First-principles data

InGaSe2 [P63mc], -1.5% biaxial strain parallel to (0001), zero out-of-plane strain by HSE06@PBE -> computed band gap 1.38 eV
Cu2InGaO4 [C2/m] by mBJ -> computed band gap 0.90 eV
In4Ga4As7Sb [Amm2], uniaxial [100] strain of -2.4%, laterally clamped by GGA-PBE -> computed band gap 0.00 eV
InGaAlN3 [P3m1], under uniaxial strain of +2.4% in the [0001] direction by HSE06@PBE -> computed band gap 1.73 eV